First-principles data

Task: estimate the r²SCAN+rVV10 result for the reaction OH* + BuSH → SBu* + H2O (BuSH = butanethiol) on amorphous HfO₂ surface bearing 6.7 OH groups per nm² (A = 1.19 nm² per cell) (remark: one patch of a glass that a learned potential made).
Answer: Bader atomic charge of the Hf atom taking part in the reaction, at the transition state 2.70 e and Bader atomic charge of the H atom taking part in the reaction, at the transition state 0.40 e

Q: What does optB88-vdW//r²SCAN+rVV10 give for the reaction [C6H5O]* + MoCl5 → Cl* + [C6H5O]MoCl4 at a full inhibitor layer of phenol (bound by phenol → C6H5O* + ½ H2; 5.6 per nm²), less one molecule per cell, on bare TiN(100) (1.78 nm² cell) (remark: not checked against measurements)?
A: The reaction energy to the fully separated products, referenced to the separated reactants is -0.56 eV.

Q: What does transition-state theory on optB88-vdW//r²SCAN+rVV10 give for the reaction Si2Cl6 → Si(SiCl3)Cl2* + Cl* at a full inhibitor layer of butanethiol (bound by BuSH → C4H9S* + ½ H2; 6.1 per nm²) on bare W(110) (1.48 nm² cell, gas at 10 Pa) (remark: not checked against measurements; from a constrained structure, not a true saddle; the final products' energy is unknown; the inhibitors move aside, over an unknown barrier; with estimated vibrations)?
A: The lg(r_net / s⁻¹) per site, competing pathways excluded, T = 250 °C is -28.3, the lg(r_net / s⁻¹) per site, competing pathways excluded, T = 400 °C is -22.2 and the lg(r_net / s⁻¹) per site, competing pathways excluded, T = 550 °C is -18.2.

Task: estimate the transition-state theory on ωB97M-V//r²SCAN+rVV10 result for the reaction O-H* + AlMe2(OiPr) → O-AlMe2* + iPrOH (AlMe2(OiPr) = isopropoxodimethylaluminium) at a full inhibitor layer of bis(dimethylamino)dimethylsilane (bound by SiMe2(NMe2)2 + H* → SiC4H12N* + C2H7N; 2.1 per nm²) on amorphous SiO2 with 4.1 OH per nm² (1.45 nm² cell, gas at 10 Pa) (remark: not checked against measurements; from a constrained structure, not a true saddle; one patch of a glass that a learned potential made; the slab has a lower form; the top may be a constrained point on the way into the layer; with estimated vibrations).
Answer: lg(k/s⁻¹) for the reaction starting from the adsorbed state, 250 °C 6.5 and decadic logarithm of the reverse reaction rate constant, k in s⁻¹, at 250 °C 6.1